| Formula | Symmetry | Case | Method | Remark | Result |
|---|---|---|---|---|---|
| α-cristobalite SiO2(101) surface with 4.9 single silanol groups per nm² | - | surface O atom (bonded to H and Si, and to Al of the adsorbate; 0.1 Å below the adsorbate-free surface's top heavy atom) beside reacted AlCl (turned into AlClHO (with OH from the slab, on O and Si)), at a coverage of 0.61/nm² | HSE06 ΔSCF on r²SCAN+rVV10 geometries | its lab check passed, but had no case like this; other products may be lower | O 1s BE (vs. E_vac of the adsorbate-free surface, one-point calibration to experiment) 540.06 eV; O 1s core-level shift with respect to the substrate line 2.11 eV |
| Ru_6/W2N(001), tetragonal β-Mo2N prototype, unterminated | - | lowest-energy flat-lying configuration | PBEsol | the surface is metastable, as it has a lower form; the flat form isn't level | shortest Ru-Ru internuclear distance in the cluster 2.43 Å; nearest-neighbour distance to surface N 1.93 Å; sum of the Bader charges of the cluster atoms -2.09 e; cluster net spin magnetic moment from Hirshfeld analysis 0.0 Bohr magnetons; adhesion energy of the cluster to the support, without cluster relaxation energy (positive = attractive) 25.19 eV |
| first transition state in the aqueous cleavage of the Ge-Si bond of Ge(OSiH3)(SiH3)2-SiH3 (a cluster model of SiGe under its native oxide) by HF2⁻ | - | 3 further explicit waters, etchant at 1 mol/L, associative path; at this point: Ge-F forms and 2 H transfers | ωB97M-V/SMD//B3LYP-D4 | - | WBI of the Ge–Si bond to the leaving group 0.96; IAO net charge q(Ge) of the central atom 0.30 e; IAO partial charge of the leaving silicon atom 0.45 e; Wiberg bond index of the forming Ge–F bond 0.10 |
| TiF4 adsorbed on Si-terminated C54-TiSi2(111) | - | - | r²SCAN+rVV10//rev-vdW-DF2 | the same calculation in rev-vdW-DF2 missed its lab check | ΔE_ads (negative for stable adsorption) -0.28 eV; formation energy referenced to solid Ti and gas-phase HF and H2 -6.23 eV |
| F on O's site in amorphous InGaZnO4 (cooled at 270 K/ps) | - | at an O site originally bonded to Ga at 1.82 Å, In at 2.13 Å, In at 2.18 Å, Fermi level at the conduction band minimum, against ½F2 and ½O2 | HISS | a learned potential made the glass; not checked against measurements; one site in one model | E^f (q = +1) -0.87 eV; E^f (q = -1) -0.36 eV |
| a free-standing (011) film of 4 cation layers cut from polar orthorhombic (Pca21) HfO2 | - | polar axis c, with 3 H2O taken up on each face and 1 × (H⁺ taken off on the positive face and H⁺ added on the negative face) per 37 Å² cell | r²SCAN+rVV10 | not checked against measurements | effective coordination number CN_eff for cation plane 1, starting from the surface with positive polarization charge 6.4; effective coordination number CN_eff for cation plane 2, starting from the surface with positive polarization charge 6.9; effective coordination number CN_eff for cation plane 3, starting from the surface with positive polarization charge 6.7; effective coordination number CN_eff for cation plane 4, starting from the surface with positive polarization charge 6.3 |
| HfZrO4 | Pc | C on O's site next to Si on Hf's site, an ordered alloy, in its lowest form at each charge | DD-r²SCAN | not checked against measurements | P_min (q = +2, EF at VBM), lowest principal value of the elastic dipole tensor Pij (P > 0 for expansion) -12.8 eV; middle eigenvalue of the elastic dipole tensor, charge state +2, EF at the valence band maximum (positive for lattice expansion) -1.4 eV; P1 in the +2 charge state for EF = Ev (elastic dipole principal values ordered P1 ≥ P2 ≥ P3, positive for dilatation of the crystal) 2.6 eV |
| reaction Ru(CH3)Cp(CO)* → RuCp(CO)* + CH3* on Ru(0001) | - | - | optB88-vdW//rev-vdW-DF2 | the same calculation in rev-vdW-DF2 missed its lab check | forward barrier Ea,fwd, referenced to the adsorbed reactant 0.05 eV |